DFT results

## Sc3HfN4 in Pm-3m, wavelength: 633, thickness: 10
DFT-r2SCAN results
a*: -1
b* value: -31
chroma: 31
flat-surface solar absorptance: 47 %
luminous transmittance in daylight (10 nm film): 94 %
spectral width of the hyperbolic region: 0.00 eV

## CuLi3S8 in P21/c, wavelength: 633, thickness: 10
DFT-r2SCAN results
a*: 30
b* value: -6
chroma: 30
flat-surface solar absorptance: 59 %
luminous transmittance in daylight (10 nm film): 88 %
spectral width of the hyperbolic region: 0.00 eV

## Bi2Na4O in P2/m, wavelength: 633, thickness: 10
DFT-r2SCAN results
a*: -1
b* value: 1
chroma: 2
flat-surface solar absorptance: 35 %
luminous transmittance in daylight (10 nm film): 73 %
spectral width of the hyperbolic region: 1.87 eV

## Cs9In5Pt3 in P-6m2, wavelength: 633, thickness: 10
DFT-r2SCAN results
a*: 0.00
b* value: 3
chroma: 3
flat-surface solar absorptance: 62 %
luminous transmittance in daylight (10 nm film): 67 %
spectral width of the hyperbolic region: 0.00 eV

## Ba3Ca12KNb16O48 in Fm-3, wavelength: 633, thickness: 10
DFT-r2SCAN results
a*: 70
b* value: 27
chroma: 75
flat-surface solar absorptance: 40 %
luminous transmittance in daylight (10 nm film): 98 %
spectral width of the hyperbolic region: 0.00 eV

## PS2Tb3 in Immm, wavelength: 555, thickness: 200
DFT-PBEsol results
a*: 16
b* value: -12
chroma: 20
flat-surface solar absorptance: 42 %
luminous transmittance in daylight (200 nm film): 3 %
spectral width of the hyperbolic region: 0.00 eV

## LuC in Fm-3m, wavelength: 633, thickness: 10
DFT-r2SCAN results
a*: 1
b* value: 3
chroma: 4
flat-surface solar absorptance: 21 %
luminous transmittance in daylight (10 nm film): 54 %
spectral width of the hyperbolic region: 0.00 eV

## F24Ni8Tl in Pm-3, wavelength: 555, thickness: 200
DFT-r2SCAN results
a*: 30
b* value: -5
chroma: 30
flat-surface solar absorptance: 73 %
luminous transmittance in daylight (200 nm film): 15 %
spectral width of the hyperbolic region: 0.00 eV